{"compound": "B_Si point defect in layer 2 of Si₀.₅Ge₀.₅/a-Ti₀.₅₀(Si,Ge)0.50 interface sample 6 (site 3, coordination environment: 1 Ti, 2 Ge, 2 Si)", "method": "PET-MAD (a learned potential, unrelaxed)", "segregation energy from the bulk [eV]": 0.0279}
{"compound": "a Σ3(111) grain boundary in Mo, second form", "method": "r2SCAN (CP2K, on a learned potential's structure)", "specific resistance [fΩ m²]": 0.899}
{"compound": "atomic oxygen on the Re(0001) surface", "method": "r2SCAN (VASP)", "O adsorption energy at 1/4 ML [eV]": -3.76, "O adsorption energy from 1/4 to 1/2 ML [eV]": -3.69, "change in work function at 1/4 ML [eV]": 0.16, "upright O vibration at 1/4 ML [cm⁻¹]": 564}
{"compound": "oxygen on a monolayer of Ti on Ag(111)", "method": "r2SCAN (VASP)", "O adsorption energy at 1/4 ML [eV]": -6.49, "change in work function at 1/4 ML [eV]": 0.033, "upright O vibration at 1/4 ML [cm⁻¹]": 423}
{"compound": "Σ5(210) grain boundary of Cu doped interstitially with S at site 1", "method": "LDA (Quantum ESPRESSO, on a learned potential's structure)", "segregation energy per defect [eV]": -1.12, "boundary energy [J/m²]": -0.192}
{"compound": "elementary silicon diffusion step along the O–Si⁴⁺–O linkage in model A of the Si(001)–SiO₂ boundary (around site 18, Si–O–Si = 144° and 154°)", "method": "r2SCAN (CP2K, on a learned potential's structure)", "formation energy relative to the atom in crystalline Si [eV]": 2.84, "migration barrier [eV]": 1.77}
{"compound": "atomic oxygen on the Ag(111) surface", "method": "HSE06 (VASP)", "O adsorption energy at 1/4 ML [eV]": 0.20, "change in work function at 1/4 ML [eV]": 1.4}
{"compound": "oxygen on Hf(0001) at -4% strain", "method": "r2SCAN (VASP, four layers)", "O adsorption energy at 1/4 ML [eV]": -6.37, "change in work function at 1/4 ML [eV]": -0.31}